Computed values

Formula	Symmetry	Case	measured	Theory	Calculated minimum direct energy gap [eV]
CaZrGeO5	C2/c	+1.6% biaxial strain in the (001) plane, other dimensions held	-	DFT (PBEsol)	3.654
magnesium cadmium oxide (Mg3Cd2O5)	I4/mmm, #139	at the lattice parameters of Mg3Zn2O5	-	TASK	3.507
CdMg3S2Te2	Pm	-	-	GLLB-SC	2.161
silver zinc fluoride (AgZnF3)	Pm-3m, #221	at the lattice parameters of KZnF3	-	HSE06 hybrid DFT	4.517
strontium cadmium antimonide (Sr2CdSb2)	Cmc2_1, #36	+0.5% uniaxial deformation along [001]	-	LAK	1.233
monoclinic InSe	-	-	InSe (hexagonal layered): smallest direct gap 1.4 eV	PBEsol+D3	1.166
tin silicide (SnSi3)	Pmmn, #59	-1.5% uniaxial deformation along [010]	-	CAM-B3LYP	3.687
SnMg2S3O	Cm, #8	-	-	HSE06 hybrid DFT	1.333
tetragonal SrC2	-	-	-	DFT-LDA	2.346
InYLi2SeS3	Pm, #6	-	-	evGW0@r2SCAN	2.456
Mg2K2Si2O7	P-31m, #162	P = 1.5 GPa	-	r2SCAN meta-GGA	6.188
CsICl2	P63/mmc	on the lattice of RbICl2	-	HSE06 hybrid DFT	3.545
yttrium scandium aluminum nitride (YScAl2N4)	P2/m, #10	-	-	DFT (PBEsol)	0.627
La2OSeF2	R-3m, #166	-	-	GW (G₀W₀@r2SCAN)	5.452
scandium aluminum nitride (ScAlN2)	I4_1/amd, #141	-4.5% (110) biaxial strain, out-of-plane dimension fixed	-	r2SCAN+rVV10	1.028
Ga5PAs3Sb	Imm2	on the lattice of Al5PAs3Sb	-	optB86b-vdW	0.175
weberite-type TaLa3O7	Cmcm, #63	+0.5% uniaxial deformation along [100]	unstrained TaLa3O7 (orthorhombic weberite, Cmcm): band gap 4.6 eV	RS-DDH	5.678
GaAl2As2Sb	Cm	-	-	HSE06 hybrid DFT	1.642
HgCd5SSe5	R3, #146	-	-	r2SCAN0	2.283
AgFr2AsCl6	Fm-3m, #225	(001) biaxial strain, ε = -1.2%	-	DFT (PBEsol)	2.176
lutetium indium gallium nitride (Lu2In2GaN5)	R-3m, #166	-	-	DFT-LDA	1.245
InTlBa2Br5Cl	P1, #1	-	-	GW (G₀W₀@PBEsol)	5.358
Al4PAs2Sb	P-4m2, #115	at the lattice parameters of Ga4PAs2Sb	-	HSE06 hybrid DFT	1.659
Pt2IBr3	P1, #1	(001) biaxial strain, ε = -3%	-	DFT (PBEsol)	1.278